Computed values

Task: estimate the optB88-vdW//rev-vdW-DF2 result for adsorbed SiH2OC(CH3)(CHC(CH3)(O)) on Ir(100) (remark: the same calculation in rev-vdW-DF2 missed its lab check).
Answer: formation energy relative to CH4(g), H2O(g), SiH4(g) and H2(g) 1.62 eV

Q: What does HISS give for V_As near the Al2O3/As-terminated In0.5Ga0.5As(001) interface (6.8 Å into the In0.5Ga0.5As from interface 1, the upper As-terminated (001) face of In0.5Ga0.5As against Al2O3, at a site bonded to 2 Ga + 2 In, Fermi level at the VBM of In0.5Ga0.5As, against grey As) (remark: one site in one model; the defect moves or rebonds away from this site; not converged with the cell's size; not checked against measurements)?
A: The defect formation energy in charge state -3 is 6.45 eV.